* Cu(111) (clean surface), reaction C2H5S* + H2O → EtSH + OH* at a full inhibitor layer of ethanethiol (bound by EtSH → C2H5S* + ½ H2; 6.1 per nm²), 1.48 nm² cell, gas at 10 Pa: transition-state theory on r2SCAN+rVV10 (remark: this method missed its lab check on layers' densities and losses) Arrhenius activation energy of desorption of the gaseous product (250 °C) 0.85 eV, log10 of the prefactor of desorption of the gaseous product in s⁻¹ (250 °C) 17.4, log10 of the rate constant of desorption of the gaseous product in s⁻¹ (250 °C) 9.2
* otherwise H-terminated 4H-SiC(0001̄) with bilayer steps, reaction SiH4(g) → SiH3* + H* (dissociative adsorption) at two neighbouring atoms of a step's edge (bare Si and bare Si), 2.62 nm² cell: transition-state theory on rev-vdW-DF2//r2SCAN+rVV10 (remark: r2SCAN+rVV10 missed its lab check on barriers; a barrierless path may exist; a spin crossing wasn't calculated; a structure isn't fully relaxed; its electronic state is in doubt) log10 of the rate of crossing the barrier in s⁻¹ (from the gas at 1 Torr, per free site, 1100 °C) 4.4, log10 of the rate of crossing the barrier in s⁻¹ (from the gas at 1 Torr, per free site, 1350 °C) 4.3, log10 of the rate of crossing the barrier in s⁻¹ (from the gas at 1 Torr, per free site, 1600 °C) 4.3